First-principles data

## bismuth-doped Si₃Ge (P-4m2) containing 7.5×10²⁰ cm⁻³ of substitutional Bi_Ge (6.25% of that sublattice), ordered-alloy model without spin-orbit coupling, periodic arrangement of neutral dopant atoms, undoped bulk r2SCAN cell dimensions
HSE06 on r2SCAN geometries results
remark: this method missed its lab check
optical effective mass of the undoped host in the rigid-band approximation at the same electron concentration: 0.433 m_0
unscreened plasma energy of the undoped host in the rigid-band approximation at the same electron concentration: 1.55 eV

## the gas-phase ligand exchange SnCl4 + AlH3 → SnHCl3 + AlH2Cl
ωB97X-D3(BJ) results
new Sn–H bond length in the first product: 1.69 angstrom
Mayer bond order of the first product's new tin–hydrogen bond: 0.91
Hirshfeld charge of Sn in the first product: 0.55 e
distance between the newly bonded Al and Cl atoms in the second product: 2.10 angstrom
Mayer's bond order for the new aluminum-chlorine bond in the second-listed product: 1.18
Hirshfeld charge at the Al center of the second product: 0.52 e

## gas-phase ion-pair formation e⁻ + Zr(SiH3)(OMe)3 → Zr(SiH3)(OMe)2⁺ + OCH3⁻ + e⁻
r2SCAN-D4//ωB97X-D3(BJ) results
remark: not checked against measurements
Eth (thermochemical, 0 K): 9.60 eV

## gas-phase EI fragmentation InCl₂(NSi₂H₆) + e⁻ → [InCl(NSi₂H₆)]⁺ + Cl + 2e⁻
B2GP-PLYP-D3(BJ)//ωB97X-D3(BJ) results
remark: not checked against measurements
Eth (thermochemical, 0 K): 11.11 eV

## zinc-blende GaAs (space group F-43m), vacancy of As, charge 0, spin 1/2, about Cs symmetry, nucleus: Ga with 3 As at 2.50 to 2.63 Å and 1 Ga at 2.90 Å, 3.59 Å from the atom with the most spin, mean of 2 alike
DD-PBE0 on HSE06 geometries results
remark: this charge is never the stable one; the isotropic part lacks core polarization
A_iso(⁶⁹Ga): 243 MHz
Ga-69 dipolar hyperfine constant A_dip (A∥ = A_iso + 2A_dip): 7.51 MHz

## aqueous-phase [Y(HO₂)₂(OH)(H₂O)₃], dodecahedral, singlet, ligand bound by 2 O and 2 OH, protonated at coordinated O ×2; ligand, in any protonation state: peroxide
B3LYP-D4/C-PCM with 12 explicit outer waters results
average distance between Y and the ligand's coordinating O: 2.271 angstrom
mean bond length from Y to the ligand's OH: 2.410 Å
average Y–O(hydroxide) bond length: 2.298 angstrom
average Y–Ow bond distance: 2.437 angstrom
number of hydrogen bonds accepted from the solute by outer-shell water molecules: 8
number of H-bonds accepted by the solute from the outer waters: 8

## a-Al₂O₃ (7.2 OH/nm²), reaction O-[C3H9Si]* + MoCl5 → O-MoCl4* + [C3H9Si]Cl at a full inhibitor layer of (dimethylamino)trimethylsilane (bound by SiMe3(NMe2) + H* → SiC3H9* + C2H7N; 2.7 per nm²), less one molecule per cell,, lateral cell area 1.11 nm², under 10 Pa of gas
transition-state theory on rev-vdW-DF2//r2SCAN+rVV10 results
remark: not checked against measurements; one patch of a glass that a learned potential made; the slab has a lower form; with estimated vibrations
base-10 logarithm of the per-site net rate in s⁻¹ at 250 °C, assuming no competing reactions: -2.8
base-10 logarithm of the per-site net rate in s⁻¹ at 400 °C, assuming no competing reactions: -2.2
base-10 logarithm of the per-site net rate in s⁻¹ at 550 °C, assuming no competing reactions: -1.8

## hafnium diantimonide (space group P4/nmm), r2SCAN lattice parameters and atomic positions
r2SCAN with spin–orbit coupling + Boltzmann transport with a constant mean free path results
remark: not checked against measurements
transverse ordinary magnetoresistance Δρ/ρ0 (three-axis mean, B × mean free path = 100 T·nm): 1.3 %
transverse ordinary magnetoresistance Δρ/ρ0 (three-axis mean, B × mean free path = 1000 T·nm): 45 %
longitudinal Lorentz-force magnetoresistance Δρ/ρ0 (three-axis mean, B × mean free path = 100 T nm): 0.55 %
longitudinal Lorentz-force magnetoresistance Δρ/ρ0 (three-axis mean, B × mean free path = 1000 T nm): 9.8 %

## inward transport of atomic hydrogen at the IrSi (011) facet terminated by silicon, axes b < a < c, 1.3 H atoms/nm², from its most stable site up to 2.15 Å deep to that 2.15 to 4.3 Å deep
rev-vdW-DF2 results
remark: not checked against measurements; a whole plane shifted sideways, so it may depend on the slab's size
overall electronic energy barrier (w/o ZPVE): 0.33 eV
ZPE-corrected barrier minus uncorrected barrier: 0.03 eV
rate prefactor ν at 300 °C: 7.4e+12 s⁻¹

## reaction of Rh(CH₂CHCH₂)(CO)₂ with HCl to form RhCl(CO)₂ and CH₃CHCH₂ in the gas phase
ωB97M-V//ωB97X-D3(BJ) results
remark: this method missed its lab check on transition metals' reaction enthalpies
ΔHr(T = 298 K): 28.7 kJ/mol
ΔrG(100 °C, 1 bar): 11.4 kJ/mol
ΔrG(200 °C, 1 bar): 6.8 kJ/mol
ΔrG(300 °C, 1 bar): 2.4 kJ/mol
ΔrG(400 °C, 1 bar): -1.8 kJ/mol

## monoclinic HfO2(001) on amorphous SiO2, O atom (bonded to 1 Si at 1.61 Å and 2 Hf at 2.20 to 2.34 Å; 4.7 Å from the defect's centre; 0.2 Å into the monoclinic HfO2 from the interface) at an O vacancy with 2 La in place of 2 Hf beside it (charge -2; 1.0 Å into the monoclinic HfO2 from the interface) in a stack
HSE06 ΔSCF results
remark: atoms' shifts narrowly missed their lab check; one small model of the interface; includes a wider rearrangement of the stack
O 1s BE shift vs. the same atom without the defect: -0.41 eV

## regular O site near the interface between amorphous InGaZnO₄ and amorphous SiO₂ on top of it, model 2, 3.2 Å into the amorphous InGaZnO4 from interface 1, total charge +1, reaction: O-H → H on another O, sought towards the channel's middle
HISS + transition-state theory with a kT/h prefactor results
remark: one path at one site in one model; not checked against measurements
log10 kf (kf in s⁻¹, ZPE-corrected) at 125 °C: 8.8
log10 kf (kf in s⁻¹, ZPE-corrected) at 400 °C: 10.7
common logarithm of the zero-point-corrected back-reaction rate in s⁻¹ at 125 °C: -0.1
common logarithm of the zero-point-corrected back-reaction rate in s⁻¹ at 400 °C: 5.4

## amorphous InGaZnO_x (In/Ga/Zn molar ratio 1/1/2), In atom (neighbours O at 2.10, 2.11, 2.14 and 2.18 Å; nearest metal Zn at 2.81 Å; 2.06 Å from the defect) with the most spin in its sphere at an O vacancy (charge +1; the missing O was bonded to 3 In and 1 Zn; nearest metals Zn at 1.9 Å, In at 2.1 Å, In at 2.4 Å, In at 2.7 Å and Zn at 3.6 Å)
DFT-r2SCAN results
remark: not checked against measurements; a learned potential made the glass; it may ionize in a larger cell; this method's Ga and In couplings were 30 to 70% too small in two measured radicals; the isotropic part lacks core polarization; this form is never the stable one in HSE06
isotropic hyperfine interaction with the indium-115 nucleus: 3529 MHz
smallest-magnitude principal value of the ¹¹⁵In hyperfine tensor: 3466 MHz
middle eigenvalue of the In-115 hyperfine matrix (ordered by magnitude): 3471 MHz
strongest principal hyperfine coupling to the indium-115 nucleus: 3651 MHz

## wurtzite-type AlN with zinc substituted on 16.7% and silicon on 16.7% of the cation sites, (0001) film, +2% biaxial strain, one Al₃₂Zn₈Si₈N₄₈ SQS
r2SCAN+rVV10 results
mean Z* of Al normal to the c axis: 2.59 e
mean BEC of Al along c: 2.76 e
mean Z* of Zn normal to the c axis: 1.84 e
mean BEC of Zn along c: 1.95 e
mean Z* of Si normal to the c axis: 3.13 e
mean BEC of Si along c: 3.20 e

## dimerized Si(100) (2×1) fully covered by NH₂/H pairs, one per dimer, with the NH₂ groups in line along one side of the row, O atom (bonded to 2 Si of the surface) of reacted MoO2Cl2 (split into Cl2MoO (on N) and O (on Si)), coverage 0.85 × 10¹⁴ cm⁻²
PBEsol ΔSCF on r2SCAN+rVV10 geometries results
remark: not checked against measurements; other products may be lower
O 1s binding energy minus that of O bonded to Mo in gaseous MoO₂Cl₂: -2.86 eV

## baddeleyite-type hafnium dioxide, Nb_Hf–V_O, 4-fold Hf-coordinated O site, mean distance 2.20 Å, total magnetic moment 1 μB for q = 0 and 2 μB for q = -1
DFT-r2SCAN results
remark: such energies were too low in their lab check
vertical photoionization energy for electron emission from charge state -1: 1.50 eV